First-principles data

| Crystal | Space group | Method | Result | experiment |
|---|---|---|---|---|
| TiRh3 | Pm-3m | r²SCAN | length of lattice vector a 3.821 Å | a = 3.823 Å (L1_2) |
| Mo3VSe4Te4 | No. 156 | r2SCAN+rVV10 | length of lattice vector a 3.433 Å; lattice constant c 27.06 Å | - |